Simulation summary

La8CoZn2 in C2/m, No. 12 / r2SCAN meta-GGA / La 5d electron count per atom (filled states): 2.4 / occupied La 5d band center relative to the Fermi level: -1.18 eV / La 4f electron count per atom (filled states): 0.1 / occupied La 4f band center relative to the Fermi level: -0.83 eV / Co 3d electron count per atom (filled states): 7.8 / occupied Co 3d band center relative to the Fermi level: -1.95 eV
AgAuSn2 in P21/m, No. 11 / r2SCAN meta-GGA / Ag 4d electron count per atom (filled states): 9.8 / occupied Ag 4d band center relative to the Fermi level: -5.17 eV / Au 5d electron count per atom (filled states): 9.6 / occupied Au 5d band center relative to the Fermi level: -5.19 eV / Sn 5s electron count per atom (filled states): 1.7 / occupied Sn 5s band center relative to the Fermi level: -7.00 eV